a-Al0.35Si0.26Mg0.23B0.16O0.65N0.577 by r2SCAN with HSE06's shift (remark: a learned potential made the glass) -> computed Tauc band gap 4.72 eV, refractive index (633 nm) 1.810
a-Ge35S65 by r2SCAN+rVV10 (remark: a learned potential made the glass) -> ρ 2.768 g/cm^3, Young's modulus (Y) 18.6 GPa, CN_avg 2.67, average bond length 2.239 Å, E_form -0.278 eV per atom
amorphous 45.5PbO–18.8Bi2O3–24.7SiO2–11La2O3 (mol%) by r2SCAN meta-GGA (remark: a learned potential made the glass) -> static dielectric constant 20.1
a-Ge30Te45Se25 by r2SCAN+rVV10 (remark: a learned potential made the glass) -> ρ 4.965 g/cm^3, Young's modulus (Y) 18.5 GPa, CN_avg 2.66, average bond length 2.563 Å, E_form -0.0367 eV per atom
a-Al0.37Hf0.35La0.28O0.686N0.659 by r2SCAN+rVV10 (remark: a learned potential made the glass) -> ρ 6.629 g/cm^3, Young's modulus (Y) 130 GPa, mean cation coordination number 5.21, average bond length 2.183 Å, E_form -2.54 eV per atom
amorphous In75Si19Sn6 oxide by r2SCAN meta-GGA (remark: a learned potential made the glass) -> static dielectric constant 15.0
amorphous Ge51Ti49 oxide by r2SCAN+rVV10 (remark: a learned potential made the glass) -> ρ 3.841 g/cm^3, Young's modulus (Y) 71.9 GPa, mean cation coordination number 4.74, average bond length 1.839 Å, E_form -2.47 eV per atom
amorphous La47Ti29Al14Si10 oxide by r2SCAN with HSE06's shift (remark: a learned potential made the glass) -> computed Tauc band gap 4.72 eV, refractive index (633 nm) 2.027
amorphous Mo49Si29Al22 by r2SCAN meta-GGA (remark: a learned potential made the glass) -> ρ 6.822 g/cm^3, CN_avg 12.1, average bond length 2.770 Å, E_form -0.114 eV per atom
a-Ge34Te49Se17 by r2SCAN with HSE06's shift (remark: a learned potential made the glass) -> refractive index (1550 nm) 3.909
amorphous 55.6SnO2–26.7ZnO–7Al2O3–10.7WO3 (mol%) by r2SCAN+rVV10 (remark: a learned potential made the glass) -> ρ 6.148 g/cm^3, Young's modulus (Y) 111 GPa, mean cation coordination number 5.32, average bond length 2.001 Å, E_form -1.95 eV per atom
amorphous 64HfO2–36TiO2 (mol%) by r2SCAN with HSE06's shift (remark: a learned potential made the glass) -> computed Tauc band gap 4.30 eV, refractive index (633 nm) 2.197